First-principles data

CuMoCl4 (space group P21/c) was studied in r2SCAN+U+rVV10, where its density equals 3.80 g/cm³ and its energy above competing phases equals 68 meV/atom.

Within r2SCAN+U, manganese(III) fluoride (MnF3) (space group C2/m) is found to have an energy of formation of -2.77 eV per atom. Experimentally, MnF3 (C2/c) has a formation enthalpy of -1071 kJ/mol, or -2.775 eV/atom (298.15 K).

Within an optimally tuned hybrid (PBE-based), orthorhombic SrPbO3 (space group Pnma) is found to have a tuned share of exact exchange at short range of 18.3 % and a spread of the Wannier function that it's tuned on of 1.19 Å².

Within r2SCAN+U, CrWO3F3 (space group P1) is found to have a net moment of 0.00 μB per atom.

Within the learned potential PET-OMATPES (at r2SCAN's structures), W6Ni8Be15 (space group Fm-3m) is found to have a formation energy by a learned potential of -0.299 eV per atom, a height by a learned potential above the mixture, or above the other try of 80 meV per atom and a pressure by a learned potential at DFT's cell of 1 GPa.

Within r2SCAN+U, AgCd2Ti2F14 (space group P21) is found to have an energy of formation of -2.91 eV per atom.

Within r²SCAN, LiCaAlF6 (space group P-31c) is found to have a shear modulus of 39 GPa and a Young's modulus of 100 GPa. As measured, LiCaAlF6 (P-31c) has a Young's modulus of 110 GPa (single crystal).

monocalcium aluminate (CaAl2O4) (space group P2/m) was studied in r²SCAN, where its net moment equals 0.00 μB per atom.

Within r2SCAN+rVV10, Ru2Br5Cl13 (space group P1) is found to have a volume of 32.2 Å³ per atom.

Within HSE, Sr3SnSe4 (space group Cmc21) is found to have a calculated least direct gap of 1.24 eV.

Within r²SCAN, HgBO2 (space group C2/c) is found to have a calculated band gap of 2.97 eV.

Within r2SCAN+U+rVV10, V(OH)2 (space group P-3m1) is found to have a largest atomic moment of 2.26 μB, a magnetisation of 0.00 T and a lead of parallel spins over the best other order of -55 meV per magnetic atom.

Within r2SCAN+rVV10, KMn2Ta2N5 (space group Cmc21) is found to have a density of 6.61 g/cm³, an energy above competing phases of 102 meV/atom and a cohesive energy of 5.77 eV/atom.

Within r2SCAN+U, Fe2F7 (space group Imma) is found to have an energy of formation of -2.32 eV per atom.

Mn7O8 (space group I-4) was studied in r2SCAN+U, where its volume equals 13.0 Å³ per atom.

CaMn2TiO6 (space group R3) was studied in GGA-PBE, where its energy of formation equals -2.35 eV per atom.

Within r²SCAN, cobalt(III) phosphate (CoPO4) (space group I-4) is found to have a calculated band gap of 0.70 eV.

Ra2Cu3O4Br2 (space group I4/mmm) was studied in rev-vdW-DF2, where its volume equals 22.0 Å³ per atom.

Sb2O3 (space group Pna21) was studied in GGA-PBE, where its density equals 3.96 g/cm³, its energy above competing phases equals 68 meV/atom and its cohesive energy equals 4.17 eV/atom. In the lab, Sb2O3 (phase not stated) shows a cohesive energy of 4.14 eV per atom (heats of formation). In the lab, Sb2O3 (valentinite, Pccn) shows a density of 5.829 g/cm³ (298 K, X-ray cell volume).

Within r²SCAN, beta-bismuth trifluoride is found to have a density of 7.94 g/cm³, an energy above competing phases of -314 meV/atom and a cohesive energy of 3.84 eV/atom. Measurements on BiF3 (phase not stated) find a density of 8.3 g/cm³ and a cohesive energy of 3.47 eV per atom (heats of formation).

Within HSE, NaTl2AlF6 (space group Fm-3m) is found to have a volume of 14.9 Å³ per atom.

YPt2Al (space group R-3m) was studied in GGA-PBE, where its net moment equals 0.00 μB per atom.

NiMnTeO6 (space group P42nm) was studied in HSE, where its calculated band gap equals 1.79 eV.

CsCu2Sb (space group Fd-3m) was studied in HSEsol, where its calculated least direct gap equals 1.97 eV, its density equals 3.71 g/cm³ and its energy above competing phases equals 322 meV/atom.